{"formula": "Zr4Cr2Ti5Mn", "sg": "Amm2", "xc": "HSE06 hybrid DFT", "formation energy [eV per atom]": 0.40}